w-indium nitride, point defect Cu$_\text{i}$, atoms exchanged with reservoirs of the pure elements / HSE06 hybrid DFT (remark: an unsure finite-size correction; a lower state may be missing; not checked against measurements) / formation energy ΔE$_{f}$ with the Fermi level at the center of the bandgap 1.21 eV / favored charge state for the Fermi level at the gap center 1 e / E$_{form}$ at the VBM (q = +1) 0.87 eV